First-principles data

monoclinic In₄GaP₃Sb₂ [Cm, monoclinic] was studied in PET-OMat-S+D3(BJ) (machine-learned potential) (remark: without LO-TO splitting), where its highest Γ-point phonon frequency equals 333 cm^-1.
Within r2SCAN+rVV10, hexagonal WMoTe₄ [P-6m2, hexagonal] (remark: without LO-TO splitting) is found to have a highest Γ-point phonon frequency of 291 cm^-1.